Calculations on Cs3LiSi5 [P4mm] with DFT-HSE06 yield a calculated energy gap of 1.38 eV.
Calculations on SrCa2PbO [Pmma] with DFT-r2SCAN yield a density ρ of 5.34 g/cc, an energy relative to competing phases of 27 meV per atom, a crystal binding energy relative to isolated atoms of 4.04 eV per atom and a DOS at the Fermi level of 0.00 per eV per atom.